Calculated properties

formula	symmetry	system	method	V/N [Å3/atom]
Pd3Al2S6	Im-3m	-	rev-vdW-DF2	20.9
Nb2PdSn2	P6_3/mmc, #194	-	DFT-r2SCAN	19.8
HI2O5F	P1, #1	-	r2SCAN+rVV10	13.6
NiV2O5	P-1, #2	-	r2SCAN+U	11.1
Al2O2(CO3)	C2/c, #15	-	r2SCAN+rVV10	10.1
η-Mn3N2	I4/mmm	-	DFT-r2SCAN	10.6
LaY4BiO10	P-1, #2	NSP calculation	r2SCAN+rVV10	14.5
MgAl2Se4 spinel	-	-	DFT-r2SCAN	22.2